Task: estimate the rVV10 result for a Bi dopant on a Sb site in Na₃Sb (space group Cmcm, no. 63) (1-in-8 doping, with -1.2% equibiaxial strain parallel to (112̄0)) (remark: doubtful: it includes the strain energy of another functional's geometry).
Answer: substitution energy 0.28 eV

Q: What does PBEsol give for an isolated sheet of BiSb₃Se₂Te₄?
A: The electron affinity is 4.41 eV.